Calculated properties

## ordered Si0.5Ge2.5N4 (Pm), +1.5% uniaxial strain along [001]
mBJ results
calculated band gap: 3.87 eV

## HfSSe (P3m1)
optB88-vdW results
calculated band gap: 0.56 eV

## ZrTaNb4N6 (C2/m)
DFT (r2SCAN) results
electronic DOS in a window of about ±0.4 eV centered on the Fermi energy: 0.293 states/eV per atom

## ordered Ni2Ge0.75Si0.25 (Pmm2), -1.5% uniaxial strain along [010]
DFT-PBEsol results
electronic DOS in a window of about ±0.4 eV centered on the Fermi energy: 0.549 states/eV per atom
E_strained − E_unstrained: 2.349 meV per atom
uniaxial stress (+ tensile, − compressive): -4.580 GPa